Simulation summary

We ran PBEsol+SOC on RbK3Po2 (space group P-4m2) (remark: doubtful) and found that its hole mass (harmonic mean over directions) is 1.774 m_e.
When rhombohedral AgAsBiLiO6 (space group No. 146) is calculated with DFT-HSE06, the mean electron mass is 0.38 electron masses.
When hexagonal KLuO2 (space group No. 194) (+4.5% shear, axes [1-100] and [11-20]) is calculated with DFT-PBEsol, the theoretical smallest direct gap is 3.580 eV.
We ran DFT-PBEsol on La3LuNa4O4 (space group I4mm) and found that its bulk modulus is 20 GPa.